Simulation summary

La-Pd-Al compound La2Pd3Al9 [Cmcm, no. 63] | r2SCAN | L* value: 80 | CIELAB a*: 0.00 | b* coordinate in CIELAB colour space: 0.00 | C*ab: 0.00
Nd-Mg-Ir compound Nd4MgIr [F-43m, no. 216] | r2SCAN | L* value: 81 | CIELAB a*: -2 | b* coordinate in CIELAB colour space: 3 | C*ab: 3
Mg-Rh-Sn compound MgRh4Sn3 [I4/mmm, no. 139] | r2SCAN | L* value: 74 | CIELAB a*: -1 | b* coordinate in CIELAB colour space: 1 | C*ab: 1
Mg2Pd6BP [P-1] | r2SCAN | L* value: 77 | CIELAB a*: 0.00 | b* coordinate in CIELAB colour space: 2 | C*ab: 2
niobium gallium germanide Nb5GaGe2 [I4/mcm, no. 140] | r2SCAN | L* value: 78 | CIELAB a*: 0.00 | b* coordinate in CIELAB colour space: 2 | C*ab: 2
Nb-W-Ir compound Nb3WIr4 [Pmmm, no. 47] | r2SCAN | L* value: 79 | CIELAB a*: -2 | b* coordinate in CIELAB colour space: -3 | C*ab: 4
Sr-Pd-Bi compound Sr2Pd2Bi3 [Cmcm, no. 63] | r2SCAN+rVV10 | L* value: 76 | CIELAB a*: 2 | b* coordinate in CIELAB colour space: 8 | C*ab: 8
TiAsS [Immm, no. 71] | r2SCAN | L* value: 77 | CIELAB a*: 2 | b* coordinate in CIELAB colour space: -2 | C*ab: 3
Ca-Mg-Zn compound CaMg4Zn2 [P42/mnm, no. 136] | r2SCAN | L* value: 92 | CIELAB a*: -1 | b* coordinate in CIELAB colour space: 3 | C*ab: 3
Pd2La2SbP [P-6m2, no. 187] | r2SCAN | L* value: 73 | CIELAB a*: 1 | b* coordinate in CIELAB colour space: 7 | C*ab: 7
Pr-Bi compound Pr2Bi [I4/mmm, no. 139] | r2SCAN+rVV10 | L* value: 72 | CIELAB a*: -3 | b* coordinate in CIELAB colour space: 2 | C*ab: 4
YSc3Ag2 [Pmc21] | r2SCAN | L* value: 75 | CIELAB a*: 2 | b* coordinate in CIELAB colour space: 0.00 | C*ab: 2